Relaxed structures from a DFT study of Au on Ga's site at the As core of the 90° Shockley partial in GaAs (F-43m)

They can include metastable forms and reference structures, such as a clean host or a free molecule. Learned potentials proposed many of the starting structures, and made any amorphous part.

The defect in the dipole's cell (As288AuGa287, charge -1, net moment 1 μB), relaxed in r2SCAN:
576
Lattice="19.6274 -19.6999 0.0151 21.968 19.6999 -0.0305 0 0 16.0337" pbc="T T T"
As 22.625 -13.541 0.006
Ga 18.006 -12.706 0.007
As 10.985 -10.24 0.016
As 17.971 -10.246 0.006
Ga 20.29 -9.434 0.005
As 20.321 -6.975 0.006
As 27.198 -6.997 0.001
Ga 22.637 -6.155 0.003
Ga 29.504 -6.205 0.018
Ga 8.594 -6.113 0.015
As 29.553 -3.757 0.02
As 36.209 -3.783 -0.009
As 8.5 -3.657 0.015
As 22.753 -3.696 0.001
Ga 3.806 -2.866 0.013
Ga 18.188 -2.865 0.001
Ga 25.073 -2.868 -0.004
As 18.533 -0.421 0.002
Ga 1.103 0.415 0.021
As 28.238 2.823 -0.01
As 35.459 2.848 -0.005
As 21.151 2.869 -0.001
As 14.364 3.002 -0.008
Ga 23.488 3.699 0.001
Ga 16.646 3.753 0.002
As 30.618 6.102 0.026
As 16.714 6.189 0.008
As 23.592 6.157 0.001
Ga 19.008 6.992 0
Ga 25.926 6.965 0.007
Ga 32.948 6.971 -0.004
As 12.133 9.413 -0.01
As 19.024 9.439 0.004
As 25.952 9.43 -0.001
Ga 14.425 10.22 0.031
Ga 21.322 10.264 -0.005
Ga 28.277 10.26 0.009
As 21.278 12.72 -0.009
As 28.246 12.726 -0.008
Ga 16.677 13.476 -0.008
Ga 23.581 13.542 -0.013
As 23.469 15.997 -0.023
Ga 18.834 16.804 -0.021
As 3.445 -0.416 0.077
Ga 7.907 0.398 0.057
Ga 30.657 3.603 0.119
As 14.391 12.661 0.078
Ga 31.848 -2.957 0.209
Ga 13.888 0.62 0.27
As 32.371 -0.547 0.649
Ga 11.644 0.61 1.302
As 34.682 -0.59 1.708
Ga 12.177 -6.045 1.941
As 12.239 -3.563 1.851
Ga 24.33 0.415 1.94
As 10.973 2.933 1.895
Ga 8.706 7.011 1.945
As 16.982 -16.813 2.005
Ga 19.285 -15.987 2.012
As 19.17 -13.535 2.01
As 26.048 -13.507 1.988
Ga 14.491 -12.715 2.012
Ga 21.474 -12.721 2.008
As 21.433 -10.268 2.007
As 28.307 -10.258 1.99
As 14.478 -10.239 2.007
Ga 30.616 -9.501 2.005
Ga 9.819 -9.384 2.027
Ga 16.809 -9.42 2.013
Ga 23.733 -9.447 2.008
As 30.6 -7.074 2.015
As 16.842 -6.955 2.018
As 23.751 -7.001 2.007
As 9.828 -6.891 2.014
Ga 26.052 -6.206 2.004
Ga 19.178 -6.148 2.012
As 26.116 -3.764 2.001
As 5.022 -3.67 2.024
As 19.302 -3.689 2.018
Ga 28.406 -2.992 2.014
Ga 35.07 -3.002 2.002
Ga 21.639 -2.858 2.004
Ga 14.683 -2.805 1.979
As 28.78 -0.599 1.979
As 21.97 -0.412 1.988
Ga 17.502 0.413 2.033
Ga 39.261 0.431 1.97
As 4.24 2.871 1.997
As 17.722 2.871 2.006
As 24.656 2.863 1.991
Ga 27.043 3.646 2.005
Ga 34.184 3.636 2.001
Ga 20.028 3.697 2.006
Ga 6.494 3.753 1.959
Ga 13.216 3.821 1.969
As 27.105 6.124 2.002
As 34.134 6.123 1.989
As 13.273 6.24 2.002
As 20.134 6.153 2.004
Ga 29.454 6.939 2.038
Ga 15.576 6.99 2.011
Ga 22.444 6.983 2.004
As 15.58 9.426 2.027
As 22.475 9.442 2.001
As 29.468 9.431 2.01
Ga 17.869 10.247 2.008
Ga 24.791 10.267 2.001
As 17.825 12.694 2.006
As 24.761 12.729 1.994
Ga 20.11 13.527 1.995
Ga 27.078 13.569 1.999
As 19.995 15.98 1.981
Ga 22.276 16.817 1.978
As 21.95 19.273 1.982
Ga 32.871 -6.248 2.117
Ga 7.343 -2.791 2.062
As 15.211 -0.396 2.06
Ga 4.647 0.422 2.064
As 31.84 2.786 2.126
As 7.03 -0.337 2.202
As 32.808 -3.81 2.256
Au 31.02 0.417 2.501
As 11.756 -0.359 3.632
Ga 11.19 -2.747 3.912
As 38.053 -0.423 3.908
Ga 27.663 0.363 3.903
Ga 35.654 0.421 3.852
Ga 9.861 3.802 3.924
As 9.849 6.233 3.942
As 20.441 -16.825 4.014
Ga 22.732 -15.997 4.019
As 15.681 -13.538 4.011
As 22.62 -13.547 4.013
Ga 18.001 -12.718 4.013
Ga 24.911 -12.725 4.008
As 10.985 -10.252 4.024
As 17.972 -10.258 4.012
As 24.864 -10.281 4.009
Ga 27.16 -9.481 4.001
Ga 13.307 -9.379 4.003
Ga 20.289 -9.443 4.012
As 27.155 -7.051 4.01
As 20.322 -6.985 4.012
As 13.323 -6.891 3.982
Ga 29.464 -6.327 4.022
Ga 22.634 -6.159 4.01
Ga 15.68 -6.104 4.021
Ga 8.672 -5.998 4.025
As 29.438 -3.919 4.013
As 36.217 -3.753 4.02
As 22.747 -3.705 4.008
As 15.775 -3.638 4.03
As 8.698 -3.491 4.029
Ga 3.78 -2.878 4.016
Ga 25.061 -2.883 4.004
Ga 18.158 -2.846 4.019
As 3.44 -0.423 4.015
As 25.342 -0.434 3.98
Ga 1.122 0.419 3.991
Ga 14.055 0.398 4.047
Ga 20.872 0.419 4.025
As 28.191 2.796 4.019
As 14.289 2.872 3.957
As 21.164 2.87 4.005
As 35.425 2.871 3.986
As 7.577 2.998 3.988
Ga 16.585 3.686 4.003
Ga 23.501 3.695 3.996
Ga 37.756 3.7 3.976
As 16.684 6.141 4.012
As 23.606 6.159 4.001
Ga 12.139 7.019 4.003
Ga 18.985 6.962 4.006
Ga 25.94 6.977 3.999
Ga 32.944 6.954 4.001
As 12.129 9.445 4.011
As 19.011 9.415 4.006
As 25.975 9.451 3.999
Ga 14.434 10.21 4.034
Ga 21.31 10.25 4.004
Ga 28.305 10.299 4.006
As 21.268 12.706 3.998
As 28.306 12.785 3.997
Ga 16.677 13.497 4.015
Ga 23.57 13.53 3.994
As 23.451 15.985 3.984
Ga 18.834 16.827 3.974
As 18.522 -0.404 4.077
Ga 30.631 3.575 4.092
As 30.61 6.087 4.064
As 14.409 12.641 4.07
Ga 31.619 -2.966 4.279
Ga 8.071 0.608 4.288
As 31.056 -0.588 4.855
Ga 10.31 0.6 5.326
As 28.782 -0.65 5.823
As 34.741 -0.472 5.913
Ga 39.239 0.419 5.918
As 10.944 2.923 5.905
As 16.964 -16.823 6.013
Ga 19.274 -15.998 6.018
As 19.163 -13.542 6.02
As 26.046 -13.507 6.025
Ga 14.509 -12.7 6.014
Ga 21.47 -12.727 6.02
As 21.429 -10.272 6.019
As 28.309 -10.264 6.004
As 14.485 -10.231 6.004
Ga 23.73 -9.451 6.011
Ga 30.61 -9.485 6.033
Ga 9.818 -9.389 6.027
Ga 16.815 -9.422 6.014
As 30.601 -7.059 6.044
As 16.851 -6.962 6.01
As 23.745 -7.004 6.016
As 9.826 -6.897 6.027
Ga 19.184 -6.152 6.015
Ga 26.048 -6.216 6.015
Ga 12.173 -6.047 6.007
As 26.1 -3.775 6.021
As 4.997 -3.7 6.011
As 19.31 -3.697 6.012
As 12.226 -3.561 6.005
Ga 28.394 -3.05 6.005
Ga 21.645 -2.866 6.014
Ga 35.06 -2.932 6.011
Ga 7.303 -2.81 6.011
As 21.981 -0.42 6.022
Ga 24.302 0.429 6
As 4.236 2.875 6.011
As 17.701 2.867 6.013
As 24.636 2.874 6.007
Ga 13.236 3.714 5.971
Ga 20.021 3.686 6.005
Ga 27.005 3.678 5.985
Ga 34.236 3.69 6.028
Ga 6.5 3.753 6.018
As 20.128 6.146 6.009
As 27.09 6.146 6.01
As 13.26 6.163 5.991
As 34.157 6.156 6.004
Ga 8.711 6.999 5.964
Ga 15.556 6.965 6.016
Ga 22.442 6.971 6.003
Ga 29.432 6.967 6.036
As 15.572 9.408 6.034
As 22.472 9.431 6.005
As 29.46 9.449 6.018
Ga 17.867 10.226 6.01
Ga 24.788 10.252 6.002
As 17.832 12.672 6.004
As 24.75 12.712 5.996
Ga 20.111 13.531 5.998
Ga 27.065 13.546 5.994
As 19.996 15.989 5.982
Ga 22.28 16.825 5.985
As 21.968 19.285 5.96
Ga 32.893 -6.282 6.092
Ga 14.638 -2.777 6.057
As 6.749 -0.401 6.092
Ga 4.469 0.412 6.052
Ga 17.325 0.422 6.073
As 31.92 2.819 6.148
As 32.851 -3.851 6.168
As 14.931 -0.328 6.198
Ga 32.504 0.422 6.496
As 10.198 -0.386 7.636
Ga 10.812 -2.773 7.912
Ga 27.871 0.404 7.915
Ga 35.914 0.386 7.864
Ga 9.876 3.769 7.925
As 20.435 -16.826 8.023
Ga 22.725 -15.998 8.025
As 15.68 -13.531 8.023
As 22.626 -13.541 8.023
Ga 18.001 -12.711 8.026
Ga 24.908 -12.682 8.017
As 10.98 -10.25 8.035
As 17.968 -10.25 8.024
As 24.879 -10.239 8.017
Ga 13.313 -9.414 8.012
Ga 20.288 -9.435 8.023
Ga 27.183 -9.44 8.008
As 20.32 -6.977 8.025
As 27.2 -6.994 8.02
As 13.352 -6.94 7.989
Ga 22.637 -6.155 8.023
Ga 29.505 -6.204 8.042
Ga 8.593 -6.113 8.032
Ga 15.7 -6.137 8.017
As 29.56 -3.751 8.038
As 36.218 -3.791 7.997
As 8.5 -3.657 8.032
As 15.827 -3.681 8.013
As 22.752 -3.695 8.024
Ga 3.805 -2.867 8.027
Ga 18.186 -2.866 8.02
Ga 25.071 -2.867 8.019
As 18.532 -0.422 8.02
As 25.482 -0.424 7.955
As 38.217 -0.436 7.956
Ga 1.105 0.414 8.031
Ga 20.854 0.421 8.006
As 28.189 2.846 7.987
As 35.447 2.826 8.012
As 7.633 2.878 7.998
As 21.151 2.87 8.014
As 14.364 3.001 8.008
Ga 23.487 3.701 8.01
Ga 37.756 3.709 8
Ga 16.647 3.753 8.017
As 30.603 6.104 8.042
As 9.844 6.203 7.962
As 16.714 6.189 8.021
As 23.59 6.158 8.014
Ga 12.142 6.978 7.994
Ga 19.009 6.992 8.015
Ga 25.923 6.966 8.015
Ga 32.94 6.957 8.01
As 12.135 9.408 8.006
As 19.024 9.439 8.017
As 25.951 9.43 8.013
Ga 14.429 10.208 8.042
Ga 21.322 10.263 8.009
Ga 28.275 10.26 8.023
As 21.278 12.718 8.004
As 28.245 12.725 8.008
Ga 16.683 13.469 8.004
Ga 23.581 13.54 8.002
As 23.469 15.996 7.99
Ga 18.84 16.8 7.991
As 3.446 -0.417 8.091
Ga 7.908 0.397 8.073
Ga 30.594 3.615 8.088
As 14.4 12.646 8.084
Ga 31.871 -3.011 8.232
Ga 13.889 0.62 8.286
As 32.443 -0.628 8.767
Ga 11.644 0.61 9.318
As 34.74 -0.616 9.765
As 12.238 -3.564 9.867
As 10.974 2.931 9.911
As 16.986 -16.816 10.021
Ga 19.289 -15.986 10.028
As 19.173 -13.533 10.026
As 26.048 -13.508 10.005
Ga 14.472 -12.744 10.029
Ga 21.478 -12.716 10.025
As 14.466 -10.26 10.023
As 21.44 -10.261 10.024
As 28.307 -10.261 10.007
Ga 30.617 -9.511 10.021
Ga 9.817 -9.386 10.043
Ga 16.8 -9.432 10.03
Ga 23.742 -9.435 10.024
As 30.606 -7.086 10.03
As 16.837 -6.964 10.036
As 23.767 -6.983 10.024
As 9.827 -6.894 10.031
Ga 19.174 -6.152 10.03
Ga 26.073 -6.176 10.021
Ga 12.176 -6.046 9.958
As 5.021 -3.67 10.041
As 19.299 -3.692 10.037
As 26.162 -3.72 10.02
Ga 35.106 -3.037 10.026
Ga 21.636 -2.859 10.025
Ga 28.468 -2.936 10.036
Ga 14.681 -2.806 9.996
As 28.781 -0.479 9.975
As 21.964 -0.411 10.011
Ga 24.319 0.422 9.962
Ga 39.274 0.43 9.975
As 4.241 2.87 10.013
As 17.723 2.872 10.023
As 24.644 2.869 10.01
Ga 34.156 3.57 10.018
Ga 20.03 3.698 10.023
Ga 27.021 3.663 10.019
Ga 6.495 3.751 9.976
Ga 13.217 3.819 9.986
As 27.095 6.134 10.02
As 34.103 6.074 10.006
As 13.275 6.237 10.019
As 20.133 6.154 10.021
Ga 8.706 7.008 9.962
Ga 15.578 6.986 10.028
Ga 22.444 6.982 10.021
As 15.582 9.422 10.043
As 22.474 9.442 10.018
As 29.464 9.434 10.028
Ga 17.872 10.242 10.024
Ga 24.791 10.264 10.018
As 17.829 12.689 10.021
As 24.76 12.727 10.011
Ga 20.114 13.523 10.01
Ga 27.077 13.568 10.015
As 19.999 15.976 9.995
Ga 22.28 16.814 9.993
As 21.959 19.272 9.994
Ga 32.89 -6.301 10.133
Ga 7.341 -2.791 10.078
As 15.21 -0.396 10.077
Ga 4.647 0.421 10.079
Ga 17.501 0.414 10.051
As 31.708 2.771 10.146
Ga 29.442 6.945 10.053
As 7.03 -0.338 10.218
As 32.853 -3.873 10.256
Ga 31.028 0.392 10.472
As 11.755 -0.359 11.648
Ga 11.188 -2.747 11.928
As 38.094 -0.428 11.924
Ga 27.655 0.395 11.941
Ga 35.717 0.416 11.882
Ga 9.861 3.8 11.941
As 20.444 -16.825 12.03
Ga 22.734 -15.996 12.035
As 15.68 -13.54 12.027
As 22.621 -13.546 12.029
Ga 18.002 -12.717 12.028
Ga 24.912 -12.724 12.024
As 10.982 -10.258 12.039
As 17.972 -10.257 12.028
As 24.866 -10.278 12.025
Ga 27.161 -9.48 12.016
Ga 13.304 -9.384 12.019
Ga 20.291 -9.44 12.028
As 20.326 -6.983 12.028
As 27.157 -7.047 12.025
As 13.321 -6.894 11.998
Ga 29.467 -6.335 12.031
Ga 22.639 -6.154 12.026
Ga 15.678 -6.106 12.037
Ga 8.671 -5.998 12.041
As 29.456 -3.922 12.024
As 36.235 -3.77 12.049
As 22.757 -3.699 12.023
As 15.773 -3.64 12.047
As 8.696 -3.491 12.045
Ga 3.78 -2.879 12.033
Ga 25.073 -2.877 12.02
Ga 18.155 -2.847 12.036
As 3.442 -0.424 12.031
As 25.348 -0.424 12
Ga 1.125 0.419 12.007
Ga 20.869 0.421 12.046
As 28.161 2.822 12.048
As 14.29 2.872 11.974
As 21.164 2.872 12.026
As 35.425 2.86 12.002
As 7.577 2.997 12.005
Ga 16.585 3.686 12.021
Ga 23.502 3.698 12.022
Ga 37.758 3.701 11.987
As 16.684 6.142 12.031
As 9.85 6.231 11.959
As 23.604 6.161 12.022
Ga 32.944 6.947 12.021
Ga 12.14 7.015 12.02
Ga 18.985 6.962 12.025
Ga 25.938 6.976 12.026
As 12.131 9.44 12.028
As 19.011 9.415 12.025
As 25.974 9.45 12.02
Ga 21.31 10.249 12.022
Ga 28.303 10.301 12.025
As 21.268 12.705 12.016
As 28.305 12.786 12.014
Ga 16.687 13.482 12.035
Ga 23.571 13.529 12.012
As 23.451 15.984 12.001
Ga 18.849 16.818 11.995
As 18.519 -0.404 12.096
Ga 14.054 0.398 12.064
Ga 30.583 3.615 12.145
As 30.6 6.102 12.084
Ga 14.439 10.197 12.057
As 14.421 12.625 12.098
Ga 31.668 -3.045 12.258
Ga 8.07 0.607 12.305
As 31.152 -0.641 12.773
Ga 10.309 0.6 13.343
As 28.861 -0.628 13.8
As 34.796 -0.472 13.917
Ga 39.255 0.421 13.942
As 10.944 2.923 13.922
As 16.968 -16.821 14.025
Ga 19.277 -15.996 14.031
As 19.165 -13.54 14.035
As 26.046 -13.507 14.041
Ga 14.513 -12.696 14.032
Ga 21.472 -12.724 14.035
As 21.432 -10.268 14.034
As 28.31 -10.263 14.019
As 14.487 -10.228 14.019
Ga 30.611 -9.486 14.047
Ga 9.819 -9.388 14.043
Ga 16.817 -9.42 14.03
Ga 23.734 -9.445 14.028
As 16.852 -6.961 14.025
As 23.753 -6.996 14.031
As 9.826 -6.896 14.042
Ga 19.185 -6.151 14.03
Ga 26.058 -6.205 14.031
Ga 12.173 -6.047 14.022
As 26.123 -3.76 14.032
As 4.996 -3.7 14.03
As 19.311 -3.696 14.026
As 12.225 -3.56 14.021
Ga 28.425 -3.033 14.014
Ga 21.646 -2.865 14.028
Ga 35.067 -2.936 14.029
Ga 7.302 -2.81 14.029
As 21.986 -0.419 14.038
Ga 24.31 0.429 14.029
As 4.235 2.875 14.028
As 17.701 2.867 14.031
As 24.64 2.875 14.035
Ga 13.235 3.714 13.988
Ga 20.021 3.687 14.025
Ga 27.012 3.672 14.048
Ga 34.244 3.696 14.044
Ga 6.5 3.753 14.034
As 20.128 6.147 14.029
As 27.092 6.143 14.039
As 13.26 6.163 14.01
As 34.162 6.161 14.022
Ga 8.711 6.999 13.979
Ga 15.556 6.964 14.037
Ga 22.442 6.972 14.025
As 22.471 9.432 14.025
As 29.46 9.45 14.037
Ga 17.868 10.224 14.031
Ga 24.788 10.252 14.023
As 17.834 12.67 14.031
As 24.75 12.713 14.015
Ga 20.112 13.53 14.019
Ga 27.065 13.546 14.012
As 19.999 15.988 14.007
Ga 22.282 16.824 14.006
As 21.978 19.285 13.98
As 30.604 -7.059 14.056
Ga 32.896 -6.281 14.111
Ga 14.637 -2.777 14.073
As 6.748 -0.401 14.11
Ga 4.467 0.412 14.07
Ga 17.323 0.422 14.091
As 31.922 2.833 14.147
Ga 29.433 6.97 14.068
As 15.572 9.407 14.061
As 32.854 -3.849 14.197
As 14.929 -0.328 14.215
Ga 32.571 0.451 14.426
As 10.198 -0.385 15.653
Ga 10.812 -2.772 15.929
Ga 35.923 0.405 15.89
Ga 9.876 3.771 15.942
As 20.432 -16.826 16.041
Ga 22.723 -15.998 16.042
As 15.688 -13.522 16.04
Ga 24.907 -12.683 16.033
As 24.878 -10.241 16.034
Ga 13.318 -9.406 16.028
Ga 27.182 -9.441 16.022
As 13.354 -6.934 16.005
Ga 15.703 -6.134 16.033
As 15.829 -3.679 16.028
As 25.51 -0.431 15.966
As 38.22 -0.431 15.976
Ga 20.855 0.42 16.021
Ga 27.934 0.374 15.978
As 7.632 2.879 16.015
Ga 37.763 3.717 16.01
As 9.843 6.205 15.979
Ga 12.141 6.982 16.011
